Calculations on a Li atom occupying a Ga lattice site in wurtzite GaN (charge -1, spin 1/2, about C3v symmetry, nucleus: Ga with 4 N at 1.93 to 1.96 Å, 1.94 Å from the atom with the most spin, mean of 3 alike) with DD-PBE0 on HSE06 geometries (remark: the isotropic part lacks core polarization) yield an isotropic hf interaction constant a of ⁶⁹Ga of -88.6 MHz and a dipolar hyperfine coupling T(⁶⁹Ga) (A∥ = A$_{iso}$ + 2T) of -0.56 MHz.